Calculated properties

Na4Ag2BrCl5 (Cmmm) | DFT-PBEsol | hole mass (harmonic mean over directions) 0.599 m_e | shear modulus (Hill average) 13.40 GPa | Young's modulus (Hill average) 35.52 GPa | highest zone-centre vibration of the computed cell 192.9 cm⁻¹ | energy of mixing from Na2AgCl3 and Na2AgBr3 in the I4/mmm structure -6.698 meV/atom | Poisson's ratio (Hill average) 0.326
aluminum gallium telluride (AlGaTe5) (#82) | PBEsol+D3(BJ)-ATM (remark: doubtful) | static dielectric constant 25.8
ordered In0.5Ga0.5N (#166) | DFT-PBEsol | volume 10.9 Å³ per atom
LaYTl2Te2S2 (P2/m) | DFT-r2SCAN | mean distance from S to its 6 nearest neighbours 3.257 Å | mean distance from Te to its 6 nearest neighbours 3.222 Å
rubidium lanthanum bismuth sulfide (Rb2LaBiS4) (#10) | DFT (LDA) (remark: doubtful) | mean electron effective mass 0.40 electron masses
LaCuAl2Ga intermetallic (#107), biaxially strained by -3% in the (001) plane | DFT-PBEsol | volume 18.3 Å³ per atom
Be4HgSe4Te (#44) | DFT-r2SCAN | lowest optical phonon at the zone centre (negative if imaginary) 26.05 cm⁻¹
potassium strontium tin telluride (K2SrSnTe4) (#121) | HSE12s | volume 37.4 Å³ per atom
delta-yttrium dihydride | DFT-r2SCAN | resistivity at 300 K 16.1 μΩ cm
C2Mo3Sn2Ti (#156), fixed Nb3TiC2Sn2 cell | DFT-r2SCAN | resistivity from phonons at 300 K (in the basal plane) 39.77 μΩ cm | resistivity from phonons at 300 K (along c) 119.6 μΩ cm | electron-phonon coupling constant λ 0.802 | electrons' mean free path at 300 K 3.108 nm
Y4NS3 (Cmmm) | DFT (LDA) | density of states within about 0.2 eV of the Fermi level 0.315 states/eV per atom
Pd2CuSn intermetallic (#69) | DFT-r2SCAN | volume 15.3 Å³ per atom